Simulation summary

When La3 O12 Ti4 in #38 is calculated with DFT-r2SCAN, the density of states within about 0.4 eV of the Fermi level is 0.250 states/eV per atom.
We ran DFT-HSE06 on Ni substituting for Ir in NbRuIr2 in P4/mmm (1 in 16) and found that its density of states within about 0.4 eV of the Fermi level is 0.459 states/eV per atom.
We ran DFT-HSE06 on a Pd substitutional on Rh in Nb1 Rh1 in #123 (with 12.5% palladium) and found that its density of states within about 0.4 eV of the Fermi level is 0.670 states/eV per atom.
When a neutral Hf-on-Al antisite in Ti2Al2Hf2C5 in R-3m (33-atom cell) is calculated with DFT-HSE06, the density of states within about 0.4 eV of the Fermi level is 0.242 states/eV per atom.
When Hf6 N1 O1 in #148 is calculated with rev-vdW-DF2, the density of states within about 0.4 eV of the Fermi level is 0.502 states/eV per atom.
When a Cl substitutional on Te (3-fold site) in In3 Te4 in #166 (substitution level 1/16) is calculated with r²SCAN+rVV10 (remark: doubtful), the density of states within about 0.4 eV of the Fermi level is 0.234 states/eV per atom.
When a Zn substitutional on Au in Au2 Cr1 Pd9 in #123 (substitution level 1/4) is calculated with DFT-r2SCAN (remark: not the ground state), the density of states within about 0.4 eV of the Fermi level is 1.071 states/eV per atom and the largest spin moment on one atom is 3.364 μB.
We ran HISS on a Pd substitutional on Pt (11-fold site) in Al1 Hf1 Pt5 in #123 (substitution level 1/20) and found that its density of states within about 0.4 eV of the Fermi level is 0.220 states/eV per atom.